compound  system  theory  remark  total net spin on aluminum atoms [electrons]  total net spin on beryllium atoms [electrons]  total net spin on germanium atoms [electrons]  total net spin on nitrogen atoms [electrons]
AlN (aluminum nitride)  complex of a Ge-for-Al substitution and a Be-for-Al substitution (Ge_Al–Be_Al), charge state -1, total spin 1/2, point group approx. Cs  DFT-HSE06  this charge is never the stable one  0.18  0.01  0.27  0.54